First-principles data

At the r2SCAN+rVV10 level, an adsorbed Sn5 cluster on the basal plane of monolayer 1T-SnS2 (lowest flat-lying form) shows a shortest Sn-Sn distance within the cluster of 2.90 Å, a shortest distance to a surface S atom of 2.50 Å, a net Bader charge on the cluster of 1.86 e, a net Hirshfeld spin moment on the cluster of 0.0 μB and an adhesion energy against the free cluster frozen in this shape (positive if bound) of 2.93 eV.
At the GGA-PBEsol level, Sn_4 on θ-TaN(0001) terminated by 1 ML NH at the next N sites (lowest heaped or upright form) (remark: an idealized termination) shows a shortest Sn-Sn distance within the cluster of 2.79 Å, a shortest distance to a surface N atom of 2.32 Å, a net Bader charge on the cluster of 0.13 e, a net Hirshfeld spin moment on the cluster of 0.0 μB and an adhesion energy against the free cluster frozen in this shape (positive if bound) of 0.78 eV.